DFT results

Crystal; Symmetry; System; Functional; Remark; Result
cleavage of the CHCN–H bond in gas-phase CH₂CN; -; parent molecule: cyanomethyl radical; ωB97M-V//ωB97X-D3(BJ); not checked against measurements; bond dissociation energy at 0 K 4.40 eV
pristine iridium (111) substrate; -; "C atom (bonded to 3 H and Si; one of 3 alike) of intact adsorbed SiMe3(OMe), areal coverage of 0.98 per square nanometer"; r²SCAN ΔSCF on r²SCAN+rVV10 geometries; not checked against measurements; "core-level C 1s binding-energy shift (relative to C bonded to 3 H and Si in gaseous SiMe3(OMe), after adding the adsorbate-free surface's work function) -0.76 eV; initial-state part of the C 1s shift (relative to C bonded to 3 H and Si in gaseous SiMe3(OMe), after adding the adsorbate-free surface's work function) 1.28 eV; final-state (screening) part of the C 1s shift (relative to C bonded to 3 H and Si in gaseous SiMe3(OMe), after adding the adsorbate-free surface's work function) -2.04 eV"
clean (111) surface of copper; -; MoOF4 adsorbed, lateral cell area: 0.88 nm²; transition-state theory on optB88-vdW//r²SCAN+rVV10; not checked against measurements; "Arrhenius activation energy of molecular desorption (250 °C) 0.65 eV; log10 of the rate constant of molecular desorption in s⁻¹ (150 °C) 8.5; log10 of the rate constant of molecular desorption in s⁻¹ (250 °C) 10.0; log10 of the rate constant of molecular desorption in s⁻¹ (350 °C) 11.0; log10 of the rate constant of molecular desorption in s⁻¹ (450 °C) 11.7"
gaseous NbH⁺; -; quartet, cation of: niobium monohydride; ωB97X-D3(BJ); -; "Hirshfeld charge on the Nb atom 1.13 e; Hirshfeld charge on the H atom -0.13 e; Hirshfeld spin population on the Nb atom 2.97; Hirshfeld spin population on the H atom 0.03"
monoclinic HfO₂; P2₁/c; Bᵢ, charge 0, spin 1/2, about C1 symmetry, nucleus: Hf with 7 O at 2.10 to 2.21 Å and 1 B at 2.36 Å, 2.36 Å from the atom with the most spin; r²SCAN on HSE06 geometries; this charge is never the stable one; net spin on the atom (in its Voronoi cell) 0.210 electrons
AlCo; Pm-3m; oxygen hopping between interstitial positions, at the highest-energy saddle point for 3D diffusion, O coordinated by 2 Al and 4 Co; r2SCAN meta-GGA; run without spin, though r2SCAN would give the crystal moments; "vibrational energy ħω of O in the fixed host (lower of two modes across the path) 33 meV; vibrational energy ħω of O in the fixed host (higher of two modes across the path) 104 meV"
In(CH3)3/InP(110) (clean surface); -; non-dissociative adsorption, θ = 0.68 nm⁻²; HSE06-D3//r²SCAN+rVV10; "the same calculation in r2SCAN+rVV10 missed its lab check; partly dissociated, with a bond stretched by over 18%; at best metastable, as a reacted form is lower in r2SCAN+rVV10"; adsorption energy (negative if bound) -1.62 eV
enol tautomer of acetylacetone adsorbed on bare Pd(111); -; non-dissociative adsorption, θ = 0.95 nm⁻²; rev-vdW-DF2; -; shortest bond from adsorbate C to surface Pd 2.22 Å
NH₂/NH-terminated β-Si₃N₄(0001) (6.0 and 6.0 nm⁻², respectively); -; reaction N-H* + AlMe2(OiPr) → N-AlMe2* + iPrOH (first ligand exchange), periodic cell with a 1.50 nm² cross section; HSE06-D3(BJ)//r²SCAN+rVV10 with a ωB97M-V cluster correction; not checked against measurements; "adsorption energy before reaction (negative if bound) -1.86 eV; reaction energy (from the separated reactants to the separated products) 0.13 eV; reaction energy (from the separated reactants to the adsorbed products, before desorption) -1.11 eV; desorption energy of the gaseous product 1.23 eV"
Sr–I pair (neutral atoms, isolated); -; different orbitals for different spins, lowest state found; scalar-relativistic PBE0; unlike r2SCAN's; net number of unpaired spins (1.1 Å apart) 1
rutile GeO₂; P4₂/mnm; N_O; r2SCAN meta-GGA; -; "unpaired electrons (charge 0) 1; unpaired electrons (charge -1) 0.0; local moment on the N atom (charge 0, in its PAW sphere) 0.61 μB"
SiO₂/Si(110) (model 2); -; "Si atom (bonded to 4 O at 1.61 to 1.63 Å; 0.4 Å into the amorphous SiO2 from the interface) in a stack"; PBEsol ΔSCF on HSE06 geometries; "atoms' shifts narrowly missed their lab check; one small model of the interface; the frozen core made Si's shifts 12% too large in test molecules; includes this model's interface dipole"; "core-level Si 2p binding-energy shift (relative to the mean line inside the Si) 3.34 eV; initial-state part of the Si 2p shift (relative to the mean line inside the Si) 1.59 eV; final-state (screening) part of the Si 2p shift (relative to the mean line inside the Si) 1.75 eV"
amorphous InGaZnO4; -; O atom (bonded to 1 In and 2 Ga at 1.85 to 2.06 Å), defect-free, quenched sample 4; r²SCAN with semicore states; "such values missed their lab check; a learned potential made the glass"; quadrupole coupling C_Q of ¹⁷O 2.81 MHz
Pca2_1 Hf₀.₅Zr₀.₅O₂:(Al,Si) with 12.5% Al and 6.25% Si on the cation sublattice and 3.12% charge-compensating V_O on the O sublattice; -; fully relaxed Hf₁₃Zr₁₃Al₄Si₂O₆₂ supercell, one special quasi-random structure; HSE06 hybrid DFT; "not checked against measurements; the polar phase is strongly distorted; uncertain, as one strain is very soft"; "Hill bulk modulus 154 GPa; Hill shear modulus 62 GPa"
CsCl-structured RuSi(110) on both sides of 6.7 Cl atoms per square nanometre; -; lower layer first, close-packed rows parallel; r2SCAN meta-GGA; "this method missed its lab check; an idealized interface; the parted faces rebuild"; work of separation (at the weakest cut) 0.61 J/m²
bare Mo(110); -; "reaction MoCp2H2 → MoH(C5H5)2* + H* (MoCp2H2 = bis(cyclopentadienyl)dihydridomolybdenum) at a full inhibitor layer of (dimethylamino)trimethylsilane (bound by SiMe3(NMe2) → SiC5H14N* + ½ H2; 2.0 per nm²), 1.54 nm² cell"; rev-vdW-DF2//r²SCAN+rVV10; "not checked against measurements; the inhibitors move aside, over an unknown barrier; the top may be a constrained point on the way into the layer"; "transition-state energy (relative to the separated reactants) 0.39 eV; shift of the transition-state energy by the inhibitor (inhibited less uninhibited surface, each at its best site) 3.30 eV"
wurtzite-type Al₀.₆₇Sc₀.₃₃N with indium substituted on 4.17% of the cation sites; -; zero external stress, random alloy modelled by one Al₃₀Sc₁₆In₂N₄₈ SQS, no domain walls; DFT (PBEsol); not checked against measurements; "elastic constant C11 289 GPa; elastic constant C12 147 GPa; elastic constant C13 131 GPa; elastic constant C33 185 GPa; elastic constant C44 93 GPa"
the gas-phase reaction TiMe4 + HF → TiMe3F + CH4; -; -; ωB97M(2)//PBE0-D3(BJ); "not checked against measurements; the reactants first form a complex; the barrier from the reactants' complex may be much higher"; activation enthalpy at 298 K (one step, from separated reactants) -8.8 kJ/mol
amorphous SiO2 with 4.1 OH per nm²; -; "RuO4 adsorbed on a full inhibitor layer of butyl(dimethylamino)dimethylsilane (bound by SiMe2(nBu)(NMe2) + H* → SiC6H15* + C2H7N; 2.1 per nm²), less one molecule per cell,, 1.45 nm² cell"; transition-state theory on HSE06-D3(BJ)//r²SCAN+rVV10; "not checked against measurements; one patch of a glass that a learned potential made; the slab has a lower form; with estimated vibrations"; "Arrhenius activation energy of molecular desorption (250 °C) 0.46 eV; log10 of the rate constant of molecular desorption in s⁻¹ (150 °C) 9.9; log10 of the rate constant of molecular desorption in s⁻¹ (250 °C) 11.0; log10 of the rate constant of molecular desorption in s⁻¹ (350 °C) 11.7"
V_O defect in the TiN(001)–m-HfO₂(010)–TiN(001) sandwich; -; interface #2, 4.2 Å from the electrode's outermost atomic layer, in the monoclinic phase of HfO₂, CN = 3 (Hf), 9.4×10¹³/cm²; r2SCAN meta-GGA; "one site in one model; includes another atom's leaving its site"; "number of Bader electrons that the electrode gains from the defect 1.03; shortest distance across the vacancy, Hf-Hf 3.28 Å"
amorphous In-Ga-Zn oxide (In:Ga:Zn = 5:1:3); -; Zn atom (bonded to 4 O at 1.93 to 2.08 Å), defect-free, quenched sample 3; r²SCAN with semicore states; "such values missed their lab check; a learned potential made the glass"; quadrupole coupling C_Q of ⁶⁷Zn 23.3 MHz
filled skutterudite BaGe₁₂Pt₄; -; r2SCAN lattice parameters and atomic positions; HSE06 + Boltzmann transport with a constant relaxation time; the same calculation in r2SCAN missed its lab check on Hall coefficients for a constant mean free path; ordinary weak-field Hall coefficient at 295 K (negative if electron-like) 3.75 ×10⁻¹⁰ m³/C
amorphous In-Ga-Zn-O (In:Ga:Zn = 3:1:2); -; "Ga atom (bonded to 4 O; 2.82 Å from the defect) at interstitial H (charge -1; as a hydroxyl; nearest metals Zn at 2.3 Å, Ga at 2.4 Å, Zn at 2.7 Å, In at 2.8 Å and Ga at 2.8 Å)"; r2SCAN meta-GGA; "such values missed their lab check; a learned potential made the glass; it may ionize in a larger cell; metals trap two of the electrons, and in HSE06 such forms are almost never as stable as charge +1; includes a lasting rearrangement of the glass; the sign means little, as η is near 1"; "quadrupole coupling C_Q of ⁷¹Ga -10.8 MHz; field-gradient asymmetry η 0.92"
gaseous Hf(O)H2⁻; -; doublet, anion of: dihydridooxohafnium; ωB97X-D3(BJ); -; "Hirshfeld charge on the Hf atom 0.09 e; Hirshfeld charge on the O atom -0.58 e; Hirshfeld charge on each H atom -0.25 e; Hirshfeld spin population on the Hf atom 0.96; Hirshfeld spin population on the O atom 0.00; Hirshfeld spin population on each H atom 0.02"